compound	space group	method	result
Ba4PuRu3O12	R-3m	r²SCAN+U	maximum ρλ over the transport axes 417 ×10⁻¹⁶ Ω m²; spin polarization P of the electric current 100 %
RhAu2Bi4	C2/m	r²SCAN+rVV10	maximum ρλ over the transport axes 27.0 ×10⁻¹⁶ Ω m²
ThPdAl	P-62m	DFT-r2SCAN	maximum ρλ over the transport axes 36.6 ×10⁻¹⁶ Ω m²
MgPtAl$_{3}$	Pnma	DFT-r2SCAN	maximum ρλ over the transport axes 33.4 ×10⁻¹⁶ Ω m²
Ba$_{3}$CaLa$_{2}$Te$_{6}$	C2/m	r²SCAN+rVV10	maximum ρλ over the transport axes 35.2 ×10⁻¹⁶ Ω m²
Ni$_{7}$AlAs$_{2}$	I4/mmm	DFT-r2SCAN	maximum ρλ over the transport axes 15.4 ×10⁻¹⁶ Ω m²
BiMo$_{2}$S$_{2}$	P2$_{1}$/m	DFT-r2SCAN	maximum ρλ over the transport axes 85.6 ×10⁻¹⁶ Ω m²
La3Co7B2	C2/m	DFT-r2SCAN	maximum ρλ over the transport axes 24.0 ×10⁻¹⁶ Ω m²; spin polarization P of the electric current 10 %
BaLaSn$_{2}$	Cmcm	DFT-r2SCAN	maximum ρλ over the transport axes 75.2 ×10⁻¹⁶ Ω m²
CoRhTe$_{4}$	P2$_{1}$/c	DFT-r2SCAN	maximum ρλ over the transport axes 98.2 ×10⁻¹⁶ Ω m²; spin polarization P of the electric current 46 %
Ni$_{3}$RhGe$_{4}$	Pm	DFT-r2SCAN	maximum ρλ over the transport axes 34.2 ×10⁻¹⁶ Ω m²
Mn$_{3}$Cr$_{3}$Se$_{8}$	R$\bar{3}$m	DFT-r2SCAN	maximum ρλ over the transport axes 173 ×10⁻¹⁶ Ω m²; spin polarization P of the electric current 100 %
Zr2Pt2Ge	P4/mbm	DFT-r2SCAN	maximum ρλ over the transport axes 27.1 ×10⁻¹⁶ Ω m²
Rb$_{3}$Sc$_{2}$PaS$_{6}$	C2/m	r²SCAN+rVV10	maximum ρλ over the transport axes 276 ×10⁻¹⁶ Ω m²
MgHf$_{4}$N$_{5}$	I4/m	DFT-r2SCAN	maximum ρλ over the transport axes 17.1 ×10⁻¹⁶ Ω m²
Y$_{6}$Bi$_{2}$AsTe$_{3}$	C2/m	r²SCAN+rVV10	maximum ρλ over the transport axes 47.3 ×10⁻¹⁶ Ω m²